Simulation summary

Within HSE06+D3, Al3GaGe4Se4 in Pm is found to have a volume of 24.3 Å³/atom.
rhombohedral NiCaF₆ in R3̄ (+1.2% biaxial strain in the (11-20) plane) was studied in HSE06 hybrid DFT, where its calculated band gap equals 4.33 eV.